Compound, Space group, System, Theory, Lowest optical phonon frequency at Γ (imaginary shown as negative) [cm⁻¹]
Ag2PbBr4, C2/m, -0.75% biaxial strain in the (010) plane, PBEsol, 11.20